crystal	symmetry	case	theory	local spin population from Voronoi analysis [electrons]
monoclinic ZrO₂	-	Y incorporated on the Zr sublattice neighboring Cl incorporated on the O sublattice, charge -1, spin 1/2, on the O site with 3 Zr at a mean 2.09 Å, about C1 symmetry, nucleus: Zr with 7 O at 2.06 to 2.29 Å, 3.11 Å from the atom with the most spin	DD-PBE0 on HSE06 geometries	0.179
zinc-blende GaP	F4̄3m, cubic	Ga vacancy neighboring Te incorporated on the P sublattice, charge -1, spin 1/2, about Cs symmetry, nucleus: Ga with 4 P at 2.35 to 2.38 Å, 2.35 Å from the atom with the most spin, mean of 2 alike	r²SCAN on HSE06 geometries	0.007